Computed values

Within HSE03, a 2D slab of ZrPtS3Se is found to have a calculated smallest direct gap of 1.926 eV.

A 2D slab of BiSb3Se6 was studied in LDA, where its mean distance to the nearest neighbour equals 2.793 Å, its height between the outermost atoms equals 6.872 Å, its lattice constant a equals 3.997 Å, its lattice constant b equals 6.935 Å and its mean distance from the Se site to its first shell of neighbours equals 2.878 Å.

defect chalcopyrite ZnIn2Te4 (at 3 GPa) was studied in PBEsol (remark: doubtful), where its electron effective mass equals 0.32 electron masses.

InGaAlSb3 (Imm2) was studied in PBEsol, where its volume equals 30.7 Å³ per atom.

A 2D slab of WVSe2Te2 (uniaxial ε = +1.5% along the shortest lattice translation) was studied in r2SCAN+rVV10, where its density of states within about 0.2 eV of the Fermi level equals 0.478 states/eV per atom.

Within GFN1-xTB (tight binding), W4SSe7 (Pm) (under +3.6% shear between [010] and [001]) is found to have a hole mass (harmonic mean over directions) of 0.798 m_e, an energy relative to the unstrained cell of 1.205 meV/atom and a shear stress of 0.543 GPa.

Within PBEsol, CdHgSeTe (P3m1) is found to have an elastic constant C44 of 11.34 GPa, a Poisson's ratio (Hill average) of 0.365, a longitudinal speed of sound in a polycrystal of 3.043 km/s, a transverse speed of sound in a polycrystal of 1.403 km/s and an elastic Debye temperature of 148.9 K.

Within PBE, half-Heusler YNiBi (F-43m) (+1.5% biaxial strain in the (001) plane) is found to have an energy relative to the unstrained cell of 5.398 meV/atom and a mean in-plane stress, positive in tension of 2.584 GPa.